DFT results

When Ca2Bi2SbPO8 (Cm, monoclinic) is calculated with r²SCAN, the density is 5.380 g/cm³, the mean distance to the nearest neighbour is 2.045 Å, the lattice constant a is 11.26 Å, the lattice constant b is 3.431 Å, the lattice constant c is 13.43 Å and the β of the conventional cell is 112.0 °.
When MgCdTe2 (I-42d, tetragonal) is calculated with HSE, the density is 4.713 g/cm³, the mean distance to the nearest neighbour is 2.809 Å, the lattice constant a is 6.508 Å, the lattice constant c is 13.04 Å and the mean distance from Te to its 4 nearest neighbours is 2.820 Å.
When Ti5NbTa2C6 (Amm2, orthorhombic) is calculated with r²SCAN, the density is 7.728 g/cm³, the mean distance to the nearest neighbour is 2.123 Å, the lattice constant a is 4.366 Å, the lattice constant b is 8.765 Å, the lattice constant c is 8.603 Å and the mean distance from Ti to its 5 nearest neighbours is 2.159 Å.
We ran r²SCAN on Ag6P2Te7S (Pm) and found that its density is 5.806 g/cm³, its mean distance to the nearest neighbour is 2.509 Å, its lattice constant a is 7.137 Å, its lattice constant b is 8.637 Å, its lattice constant c is 7.585 Å and its β of the conventional cell is 90.14 °.
We ran r²SCAN on CdMg4ZnO6 (Cm, monoclinic) and found that its density is 4.104 g/cm³, its mean distance to the nearest neighbour is 1.981 Å, its lattice constant a is 11.98 Å, its lattice constant b is 3.305 Å, its lattice constant c is 7.803 Å and its β of the conventional cell is 103.7 °.
We ran r²SCAN on ZrTiTa3Si4 (P21) and found that its density is 9.123 g/cm³, its mean distance to the nearest neighbour is 2.539 Å, its lattice constant a is 6.628 Å, its lattice constant b is 6.800 Å, its lattice constant c is 6.793 Å and its β of the conventional cell is 109.2 °.
We ran r²SCAN on Sr6SiGeO2 (Pmn21) and found that its density is 4.231 g/cm³, its mean distance to the nearest neighbour is 2.690 Å, its lattice constant a is 10.12 Å, its lattice constant b is 7.159 Å, its lattice constant c is 7.136 Å and its mean distance from Si to its 8 nearest neighbours is 3.378 Å.
When V3PtRh4 (Amm2) is calculated with r²SCAN, the density is 11.56 g/cm³, the mean distance to the nearest neighbour is 2.641 Å, the lattice constant a is 4.321 Å, the lattice constant b is 5.441 Å, the lattice constant c is 9.282 Å and the mean distance from Rh to its 12 nearest neighbours is 2.686 Å.